Calculated properties

crystal  symmetry  case  method  remark  result
ordered GaP0.25Sb0.75  Amm2  neutral P self-interstitial, 32-atom cell  PBEsol  doubtful  net μ_spin per cell 0.481 μ_B; maximum spin magnetic moment on a single atom 0.069 μ_B
CdIn2  C2/m  -  PBEsol  -  shortest interatomic distance 3.137 angstrom
TiNiSi2  P4/mmm  neutral missing Ni atom, 32-atom cell  LDA  -  density of states N(E) averaged over approximately E_F ± 0.4 eV 0.460 states/eV per atom
TaNbCN  P3m1  P replacing C, 11.1% P  PBEsol  -  lattice parameter along the a axis 3.032 angstrom; c lattice constant 5.500 angstrom; average nearest-neighbor distance at the 6-coordinate dopant site 2.344 angstrom; ΔV/V (per-atom volumes) 2.487 %
In2GaP3  I-4m2  (100) face, 4.1 Å film  PBE+D3  doubtful: it includes the strain energy of another functional's geometry  surface energy per unit area 0.67 J/m^2
PtPdSi2  P21/m  -  rev-vdW-DF2  -  density of states N(E) averaged over approximately E_F ± 0.4 eV 0.265 states/eV per atom
TiMoN2  P-6m2  -  LDA  -  density of states N(E) averaged over approximately E_F ± 0.4 eV 0.339 states/eV per atom
TiCoNi2Al2  Amm2  -  PBEsol  -  volume per atom 12.2 Å3/atom